DFT results

Rb3Lu2(AsO4)3 (space group R-3c)
functional: DFT (r2SCAN)
electronic permittivity: 2.83
lowest optical vibration at Γ: 34 cm⁻¹
highest vibration at Γ, with the longitudinal shift: 921 cm⁻¹

PbZnTe2 (space group P3m1)
functional: DFT (r2SCAN)
electronic permittivity: 11.20

TlScO2 (space group Pmmn)
functional: DFT (r2SCAN)
electronic permittivity: 6.42
lowest optical vibration at Γ: -63 cm⁻¹
highest vibration at Γ, with the longitudinal shift: 615 cm⁻¹

triclinic BeF2 (space group P1)
functional: DFT (r2SCAN)
electronic permittivity: 1.54

orthorhombic AgC4N3 (space group Ima2)
functional: DFT (r2SCAN)
electronic permittivity: 3.15
lowest optical vibration at Γ: 37 cm⁻¹
highest vibration at Γ, with the longitudinal shift: 2305 cm⁻¹

tetragonal VRhO4 (space group I4_1md)
functional: DFT (r2SCAN)
electronic permittivity: 15.60
lowest optical vibration: -148 cm⁻¹
highest vibration at Γ, with the longitudinal shift: 811 cm⁻¹
largest principal refractive index: 4.11
largest principal Born charge of V: 8.49 e

rhombohedral AlZn3AsTe3 (space group R3m)
functional: DFT (r2SCAN)
electronic permittivity: 8.21

scheelite-type ReKO4
functional: DFT (r2SCAN)
electronic permittivity: 2.64
lowest optical vibration at Γ: 56 cm⁻¹
highest vibration at Γ, with the longitudinal shift: 998 cm⁻¹

orthorhombic AgNa2As (space group Cmcm)
functional: DFT (r2SCAN)
electronic permittivity: 9.65

Na3Sb(AsF6)2F6 (space group P312)
functional: DFT (r2SCAN)
electronic permittivity: 1.87
lowest optical vibration at Γ: 41 cm⁻¹
highest vibration at Γ, with the longitudinal shift: 744 cm⁻¹

LaBi3S6 (space group Pmc21)
functional: DFT (r2SCAN)
electronic permittivity: 10.12

hexagonal KRbSe (space group P-62m)
functional: DFT (r2SCAN)
electronic permittivity: 3.49

monoclinic CuLuTe2 (space group P2/m)
functional: DFT (r2SCAN)
electronic permittivity: 10.90

orthorhombic AlOCl (space group Pmmn)
functional: DFT (r2SCAN)
electronic permittivity: 2.91

Dy3WO6(BO3) (space group P63)
functional: DFT (r2SCAN)
electronic permittivity: 4.12
lowest optical vibration at Γ: 92 cm⁻¹
highest vibration at Γ, with the longitudinal shift: 1384 cm⁻¹

trigonal TiK2F6 (space group P-3m1)
functional: DFT (r2SCAN)
electronic permittivity: 2.24
lowest optical vibration: 60 cm⁻¹
highest vibration at Γ, with the longitudinal shift: 678 cm⁻¹
polar coupling factor 1/ε∞ − 1/ε0: 0.318

Cu4HfS4 (space group I-42m)
functional: DFT (r2SCAN)
electronic permittivity: 7.76

cubic LiBH4 (space group P2_13)
functional: DFT (r2SCAN)
electronic permittivity: 2.55
lowest optical vibration at Γ: 54 cm⁻¹
highest vibration at Γ, with the longitudinal shift: 2488 cm⁻¹
mean frequency of the polar vibrations: 158 cm⁻¹

monoclinic ZnBr3Cl (space group C2/c)
functional: DFT (r2SCAN)
electronic permittivity: 4.34

orthorhombic Na2HPO4 (space group Pmn2_1)
functional: DFT (r2SCAN)
electronic permittivity: 2.09
lowest optical vibration at Γ: 84 cm⁻¹
highest vibration at Γ, with the longitudinal shift: 3125 cm⁻¹

tetragonal Cd2GeSe4 (space group I-4)
functional: DFT (r2SCAN)
electronic permittivity: 7.09

monoclinic Cd3KCsO4 (space group Cm)
functional: DFT (r2SCAN)
electronic permittivity: 4.45
lowest optical vibration at Γ: 53 cm⁻¹
highest vibration at Γ, with the longitudinal shift: 565 cm⁻¹
mean frequency of the polar vibrations: 118 cm⁻¹

orthorhombic LiSCN (space group Pmn2_1)
functional: DFT (r2SCAN)
electronic permittivity: 3.24
lowest optical vibration at Γ: 52 cm⁻¹
highest vibration at Γ, with the longitudinal shift: 2092 cm⁻¹
mean frequency of the polar vibrations: 217 cm⁻¹

tetragonal NaAsF6 (space group I4/m)
functional: DFT (r2SCAN)
electronic permittivity: 1.74
lowest optical vibration at Γ: -37 cm⁻¹
highest vibration at Γ, with the longitudinal shift: 747 cm⁻¹